## pyrite-type NiP₂, p-type conduction
r2SCAN+SOC results
remark: The undoped crystal's own electrons and holes change the coefficient by 10 μV/K or more up to 10²⁰ per cm³ at 300 K, up to 10²⁰ at 600 K and up to 10²¹ at 900 K, and the second set's often at heavier doping and lower temperature too. Those values hang on the overlap, and on giving electrons and holes the same relaxation time. r2SCAN can close a real gap. HSE06 gives these bands no gap
S (900 K, doping 1e+18 cm⁻³): 101 uV/K
S (900 K, doping 1e+19 cm⁻³): 103 uV/K
S (900 K, doping 1e+20 cm⁻³): 115 uV/K
S (900 K, doping 1e+21 cm⁻³): 126 uV/K

## triclinic AsS₂Te [P1]
r2SCAN+rVV10 and r2SCAN results
ν of the strongest IR band: 315 cm^-1
IR intensity of the most intense mode: 230 km/mol
total intensity of the IR-active modes: 606 km/mol
highest infrared-active longitudinal optical mode frequency: 376 cm^-1

## K2AgTaS4 [Fddd]
r2SCAN+rVV10 results
calculated lowest direct energy gap with spin–orbit effects: 2.71 eV

## SrBiCuS3 [Cmcm]
r²SCAN results
total (electronic + ionic) dielectric constant: 44.0

## BaGa2Se4 [Cccm], electrons
HSE06+SOC results
largest ratio of power factor to scattering time at 300 K: 3.5 ×10¹⁰ W/(m K² s)
largest ratio of power factor to scattering time at 600 K: 11 ×10¹⁰ W/(m K² s)
largest ratio of power factor to scattering time at 900 K: 20 ×10¹⁰ W/(m K² s)

## orthorhombic CdCsNdTe₃ [Cmcm]
r2SCAN+rVV10 results
rms vibrational amplitude of cesium along a single axis at T = 0 K: 0.052 Å
rms vibrational amplitude of neodymium along a single axis at T = 0 K: 0.040 Å
rms vibrational amplitude of cadmium along a single axis at T = 0 K: 0.046 Å
rms vibrational amplitude of tellurium along a single axis at T = 0 K: 0.042 Å

## rhombohedral NaSmTe₂ [R3̄m], at 300 K
r2SCAN+rVV10 results
median velocity of phonons carrying heat along the best-conducting direction: 1.1 km s⁻¹
median lifetime of heat-carrying phonons along the direction of highest thermal conductivity: 12 ps

## YZnPO [R-3m], holes
HSE06+SOC results
S (300 K, doping 1e+18 cm⁻³): 509 uV/K
S (300 K, doping 1e+19 cm⁻³): 317 uV/K
S (300 K, doping 1e+20 cm⁻³): 147 uV/K
S (300 K, doping 1e+21 cm⁻³): 22 uV/K

## cubic RhSbSc [F4̄3m]
r²SCAN results
ρ(300 K): 30.0 μΩ·cm

## tetragonal Pt₈V [I4/mmm], at 600 K
r²SCAN results
cubic anharmonic force as a percentage of the harmonic force at classical thermal displacements: 23
percentage of the inverse lifetime of heat-carrying phonons due to four-phonon collisions: 11

## monoclinic Ag₂MgP₂S₆ [C2/c]
r²SCAN results
ν of the strongest IR band: 554 cm^-1
IR intensity of the most intense mode: 844 km/mol
total intensity of the IR-active modes: 3078 km/mol
highest infrared-active longitudinal optical mode frequency: 582 cm^-1

## SrZnB2O5 [C2]
r²SCAN results
refractive index n for polarisation along θ = 13° from z, φ = 0° from x: 1.623
refractive index n for polarisation along θ = 77° from z, φ = 180° from x: 1.725
nb: 1.739

## orthorhombic Ir₂Si [Pnma]
r²SCAN results
ΔSC: 0.12 meV
London magnetic penetration depth: 73 nm
SC coherence length (ξ): 410 nm
γ (with electron-phonon mass enhancement): 4.5 mJ/(K² mol of formula units)
density of states at the Fermi level for both spins: 0.44 per eV per atom
ωp: 3.3 eV

## trigonal Bi₂Sn₂Te₅ [P3̄m1], p-type conduction
HSE06+SOC results
S (600 K, doping 1e+18 cm⁻³): 110 uV/K
S (600 K, doping 1e+19 cm⁻³): 128 uV/K
S (600 K, doping 1e+20 cm⁻³): 180 uV/K
S (600 K, doping 1e+21 cm⁻³): 69 uV/K

## orthorhombic CuS₃TlZr [Cmcm], free carriers (electrons)
HSE06+SOC results
S (900 K, doping 1e+18 cm⁻³): -732 uV/K
S (900 K, doping 1e+19 cm⁻³): -534 uV/K
S (900 K, doping 1e+20 cm⁻³): -337 uV/K
S (900 K, doping 1e+21 cm⁻³): -147 uV/K

## monoclinic Nb₂O₈ZnZr [P2]
r²SCAN results
mean force-constant self-term for Zn: 109 N/m
mean force-constant self-term for Zr: 314 N/m
mean force-constant self-term for Nb: 496 N/m
mean force-constant self-term for O: 214 N/m

## BaSrCuGeSi2 [Fmmm]
r²SCAN results
TCR at 300 K: 0.37 % per K
volume resistivity at 77 K: 9.5 μΩ·cm
lowest 8 nm nanowire resistivity among the three axes at 300 K: 110 μΩ·cm
current-weighted MFP at 300 K: 12 nm
Drude relaxation time at 300 K: 28 fs
electronic contribution to the thermal conductivity at 300 K (Wiedemann–Franz law): 11 W/m·K

## Sr2B2O5 [P21/c], holes
r2SCAN+SOC results
remark: The holes are so heavy that they may hop rather than move in bands, which the calculation assumes
S (300 K, doping 1e+18 cm⁻³): 723 uV/K
S (300 K, doping 1e+19 cm⁻³): 524 uV/K
S (300 K, doping 1e+20 cm⁻³): 325 uV/K
S (300 K, doping 1e+21 cm⁻³): 118 uV/K

## hexagonal AsSb₃Zr₅ [P6₃/mcm]
PBEsol+SOC results
resistivity ρa at T = 300 K: 89 μΩ·cm
ρ (I ∥ c) at 300 K: 45 μΩ·cm

## monoclinic Bi₂O₅Sr₂ [P2₁/m]
r²SCAN results
rms vibrational amplitude of strontium along a single axis at T = 298 K: 0.092 Å
rms vibrational amplitude of bismuth along a single axis at T = 298 K: 0.093 Å
rms vibrational amplitude of oxygen along a single axis at T = 298 K: 0.114 Å

## CaSn2O5 [Cmcm], electrons
HSE06+SOC results
S (900 K, doping 1e+18 cm⁻³): -484 uV/K
S (900 K, doping 1e+19 cm⁻³): -289 uV/K
S (900 K, doping 1e+20 cm⁻³): -119 uV/K

## AgTi2(PO4)3 [R-3c]
r²SCAN results
remark: without LO-TO splitting
highest optical phonon frequency at Γ: 1214 cm^-1

## rhombohedral NiO₃Sn [R3̄]
r2SCAN+U results
vibrational free energy at 50 K: 67 meV atom⁻¹
vibrational free energy at 100 K: 66 meV atom⁻¹
vibrational free energy at 200 K: 58 meV atom⁻¹
vibrational free energy at 298 K: 43 meV atom⁻¹
vibrational free energy at 600 K: -38 meV atom⁻¹
vibrational free energy at 1000 K: -202 meV atom⁻¹

## rhombohedral I₃O₉Sc [R3̄], p-type conduction
r2SCAN+SOC results
remark: The holes are so heavy that they may hop rather than move in bands, which the calculation assumes
largest ratio of power factor to scattering time at 300 K: 9.6 ×10¹⁰ W/(m K² s)
largest ratio of power factor to scattering time at 600 K: 14 ×10¹⁰ W/(m K² s)
largest ratio of power factor to scattering time at 900 K: 14 ×10¹⁰ W/(m K² s)